Simulation summary

TASK gives an N dangling bond (backed by two Si) near the interface of Si3N4 on the polar faces of Al0.25Ga0.75N (3.3 Å into the amorphous Si3N4 from interface 1, the metal face, (0001), of Al0.25Ga0.75N against Si3N4) (remark: one site in one model; shallow levels aren't counted; the defect moves or rebonds away from this site) an equilibrium trap charge state with the Fermi level at Ev of Al₀.₂₅Ga₀.₇₅N of 0.00 e and a lowest-energy charge state with the Fermi level at the Al₀.₂₅Ga₀.₇₅N CBM of -1 e.
TASK gives a near-interface H interstitial at Al₂O₃ on Al₀.₂₅Ga₀.₇₅N(0001) (5.0 Å inside the amorphous Al₂O₃ from interface 1, where it meets the Ga face (0001) of Al₀.₂₅Ga₀.₇₅N, charge +1 geometry bonded to 1 O, charge -1 geometry bonded to 2 Al) (remark: one site in one model; shallow levels aren't counted; its depth differs with its charge) an equilibrium trap charge state with the Fermi level at Ev of Al₀.₂₅Ga₀.₇₅N of 1 e and a lowest-energy charge state with the Fermi level at the Al₀.₂₅Ga₀.₇₅N CBM of -1 e.